Computed values

Crystal  Space group  Case  Method  Remark  Substitution energy [eV]
MoSn$_3$S$_4$Te$_4$  #8  $\mathrm{Se_{Te}}$ (4-fold site), on 1 of 8 sublattice sites  r2SCAN+SOC  doubtful: it includes the strain energy of another functional's geometry  -0.47